DFT results

Within r2SCAN+D3(BJ), B2NP (P-4m2) (remark: doubtful: it includes the strain energy of another functional's geometry) is found to have a formation energy of -0.44 eV per atom. CsLiTeBr5Cl (P1) was studied in evGW0@PBEsol, where its computed band gap equals 4.57 eV.